Mo at the Ti position (Mo_Ti) in osbornite (TiN) (1/16 substitution) was studied in PBE, where its lattice constant a equals 4.254 Å, its average distance from the dopant site to its 6 nearest neighbors equals 2.170 Å and its relative change in volume per atom equals 0.350 %.

Sn2Ge2SeTe3 (Cm) was studied in PBE, where its lattice constant a equals 14.44 Å, its length of lattice vector b equals 4.314 Å, its cell parameter along the c axis equals 7.763 Å, its calculated density equals 5.921 g cm⁻³, its mean nearest-neighbor separation equals 2.873 Å and its lattice parameter β (conventional cell) equals 101.6 deg.

cubic Laves phase HfV2 was studied in r2SCAN, where its lattice constant a equals 7.292 Å. As measured, it has a = 7.4 Å (C15 Laves, 298 K).

Within PBE, a substitutional Zn dopant (Zn_Ir) in fcc Ir (1/27 substitution) is found to have a lattice constant a of 3.871 Å, an average distance from the dopant site to its 12 nearest neighbors of 2.739 Å and a relative change in volume per atom of -0.075 %.